{"compound": "Na2UF8", "space_group": "I4/mmm", "method": "r2SCAN", "basal-plane hole effective mass [m₀]": 7.8, "hole eff. mass (c direction) [m₀]": 3.2}
{"compound": "LiHg2IO6", "space_group": "R-3", "method": "r2SCAN", "basal-plane hole effective mass [m₀]": 2.0, "hole eff. mass (c direction) [m₀]": 3.2}
{"compound": "LiCdRuF6", "space_group": "P-31c", "method": "r2SCAN", "basal-plane hole effective mass [m₀]": 15, "hole eff. mass (c direction) [m₀]": 26}
{"compound": "Fe(VO)2(PO4)2", "space_group": "P2_1/c", "method": "r2SCAN+U", "hole effective mass along [010] [m₀]": 29}
{"compound": "potassium tetraperoxoniobate", "space_group": "I-42m", "method": "r2SCAN", "basal-plane hole effective mass [m₀]": 4.1, "hole eff. mass (c direction) [m₀]": 14}
{"compound": "Ag2MnSnS4", "space_group": "Pmn2_1", "method": "r2SCAN", "effective hole mass parallel to a [m₀]": 1.0, "hole effective mass along [010] [m₀]": 2.6, "hole eff. mass (c direction) [m₀]": 3.7}
{"compound": "C13H15O4P", "space_group": "P2_1", "method": "r2SCAN+rVV10", "hole mass 2° off the ab-plane normal [m₀]": 9.2, "hole effective mass along [010] [m₀]": 14, "effective mass of holes at 2° to the a-axis [m₀]": 16}
{"compound": "Fe(SO4)F", "space_group": "C2/c", "method": "r2SCAN+U", "m_h at 25° to [001] [m₀]": 3.6, "hole effective mass along [010] [m₀]": 12, "hole effective mass m_h* at 25° from the (100) normal [m₀]": 20}
{"compound": "Mg30CrSnO32", "space_group": "P4/mmm", "method": "r2SCAN+U", "basal-plane hole effective mass [m₀]": 29}
{"compound": "Cu(NO3)2·6H2O", "space_group": "P-1", "method": "r2SCAN+rVV10", "effective hole mass parallel to a [m₀]": 20}
{"compound": "Tl2ThSnTe4", "space_group": "P2/m", "method": "r2SCAN+rVV10", "hole effective mass along [010] [m₀]": 0.17, "hole effective mass m_h* at 13° to the [101] axis [m₀]": 0.26, "hole effective mass m_h* at 10° to the [10−1] axis [m₀]": 1.4}
{"compound": "C10H9ClN4S", "space_group": "P-1", "method": "r2SCAN+rVV10", "effective mass of holes at 21° to the a-axis [m₀]": 2.5, "hole effective mass m_h* at 29° from the b* axis [m₀]": 4.5, "hole effective mass m_h* at 2° to the [11−1] axis [m₀]": 10}
{"compound": "CeSe2Br2", "space_group": "P-1", "method": "r2SCAN+rVV10", "hole effective mass m_h* at 19° to the [1−11] axis [m₀]": 3.5, "hole mass m_h at 4° off the b-axis [m₀]": 16, "hole effective mass m_h* at 19° from the (100) normal [m₀]": 20}
{"compound": "K2CuBr3", "space_group": "Pnma", "method": "r2SCAN+rVV10", "hole effective mass along [010] [m₀]": 1.9, "effective hole mass parallel to a [m₀]": 33, "hole eff. mass (c direction) [m₀]": 36}
{"compound": "BiCuHfS4", "space_group": "Imma", "method": "r2SCAN", "hole eff. mass (c direction) [m₀]": 0.49, "hole effective mass along [010] [m₀]": 0.90, "effective hole mass parallel to a [m₀]": 1.1}
{"compound": "Rb2Sr2UO6", "space_group": "C2/m", "method": "r2SCAN", "hole effective mass along [010] [m₀]": 5.5, "hole effective mass m_h* at 4° to the [101] axis [m₀]": 5.8, "effective mass of holes in the [10−1] direction [m₀]": 8.6}
{"compound": "HgVF6", "space_group": "R-3", "method": "r2SCAN", "hole eff. mass (c direction) [m₀]": 46}
{"compound": "C15H6F4INO", "space_group": "P2_1", "method": "r2SCAN+rVV10", "effective hole mass parallel to a [m₀]": 7.1, "hole effective mass along [010] [m₀]": 7.3}
{"compound": "CdZnSe2", "space_group": "P-4m2", "method": "r2SCAN+rVV10", "basal-plane hole effective mass [m₀]": 0.57, "hole eff. mass (c direction) [m₀]": 0.73}
{"compound": "Ag2GaBSe4", "space_group": "I-4", "method": "r2SCAN", "basal-plane hole effective mass [m₀]": 0.75, "hole eff. mass (c direction) [m₀]": 1.4}
{"compound": "C14H14N2O", "space_group": "P-1", "method": "r2SCAN+rVV10", "hole effective mass m_h* at 10° to the [1−10] axis [m₀]": 1.4, "hole effective mass m_h* at 16° to the [110] axis [m₀]": 3.3}
{"compound": "CsRb2PaO4", "space_group": "C2/m", "method": "r2SCAN", "m_h at 3° to [001] [m₀]": 1.8, "hole effective mass along [010] [m₀]": 6.7, "hole effective mass m_h* at 3° from the (100) normal [m₀]": 40}
{"compound": "TlInGa2I4", "space_group": "P2/m", "method": "r2SCAN+rVV10", "hole effective mass along [010] [m₀]": 0.24, "hole effective mass m_h* at 13° to the [10−1] axis [m₀]": 0.26, "hole effective mass m_h* at 12° to the [101] axis [m₀]": 0.31}
{"compound": "BaNi(PO4)2", "space_group": "P-3", "method": "r2SCAN+U", "basal-plane hole effective mass [m₀]": 4.1, "hole eff. mass (c direction) [m₀]": 5.9}
{"compound": "magnesium orthogermanate", "space_group": "Imma", "method": "r2SCAN", "effective hole mass parallel to a [m₀]": 1.9, "hole eff. mass (c direction) [m₀]": 7.3, "hole effective mass along [010] [m₀]": 13}
{"compound": "RbNa2NiO2", "space_group": "I4/mmm", "method": "r2SCAN", "basal-plane hole effective mass [m₀]": 12, "hole eff. mass (c direction) [m₀]": 6.5}
{"compound": "C12H14N4O2", "space_group": "P2_1/c", "method": "r2SCAN+rVV10", "hole effective mass m_h* at 4° to the [101] axis [m₀]": 7.4, "hole effective mass along [010] [m₀]": 18, "hole effective mass m_h* at 4° to the [10−1] axis [m₀]": 23}
{"compound": "Ba4Ir3TaO12", "space_group": "R-3m", "method": "r2SCAN", "basal-plane hole effective mass [m₀]": 2.2, "hole eff. mass (c direction) [m₀]": 2.7}
{"compound": "Sr3PbNiO6", "space_group": "R-3c", "method": "r2SCAN+U", "basal-plane hole effective mass [m₀]": 7.2, "hole eff. mass (c direction) [m₀]": 7.9}
{"compound": "NaY3SiS7", "space_group": "P63", "method": "r2SCAN", "basal-plane hole effective mass [m₀]": 1.9, "hole eff. mass (c direction) [m₀]": 2.9}
{"compound": "BaSrTi2N4", "space_group": "P4mm", "method": "r2SCAN", "basal-plane hole effective mass [m₀]": 0.72, "hole eff. mass (c direction) [m₀]": 8.2}
{"compound": "HgTcO4F", "space_group": "C2/m", "method": "r2SCAN+rVV10", "hole effective mass m_h* at 18° from the (100) normal [m₀]": 1.3, "hole effective mass along [010] [m₀]": 4.7, "m_h at 18° to [001] [m₀]": 7.9}